Calculated properties

Q: What does DD-PBE0 on HSE06 geometries give for the (N(O) + Ca(Hf)) complex in baddeleyite-type HfO2 (charge 0, spin 1/2, on the O site with 3 Hf at a mean 2.08 Å, about C1 symmetry, nucleus: O with 4 Hf at 2.15 to 2.27 Å, 3.6 Å from the atom with the most spin)?
A: The ¹⁷O isotropic hyperfine coupling constant is -2.73 MHz, the electron–nuclear dipolar coupling constant T for ¹⁷O (A∥ = A_iso + 2T) is -0.93 MHz, the oxygen-17 quadrupole coupling constant (QCC) is -0.84 MHz and the N↑ − N↓ in the atom's Voronoi cell is 0.005 electrons.

Task: estimate the HSE06 result for Zn on Al's site next to Zn on Al's site in alpha-Al2O3 (R-3c) (charge 0, spin 1, about Ci symmetry, nucleus: O with 2 Al at 1.85 to 1.94 Å and 2 Zn at 1.98 to 2.16 Å, with the most spin, mean of 2 alike) (remark: HSE06, which gave the structure, may spread the hole too far).
Answer: ¹⁷O isotropic hyperfine coupling constant -20.2 MHz, electron–nuclear dipolar coupling constant T for ¹⁷O (A∥ = A_iso + 2T) -48.1 MHz, oxygen-17 quadrupole coupling constant (QCC) -10.9 MHz, quadrupole asymmetry parameter 0.16, N↑ − N↓ in the atom's Voronoi cell 0.602 electrons and s-projected spin magnetization within the atom's PAW sphere 0.009 electrons